Computed values

Calculations on missing O atom with N added, near the boundary of amorphous SiO2 on amorphous InGaZnO4 (3.1 Å deep in a-InGaZnO4, measured from interface 2) with TASK (remark: one site in one model; a metastable level in HSE06; the glass itself may hold the carrier; the same calculation in HSE06 missed its lab check) yield a (+2/+1) charge transition level above the a-InGaZnO4 VBM of 0.50 eV and a (+1/0) charge transition level above the a-InGaZnO4 VBM of 0.45 eV.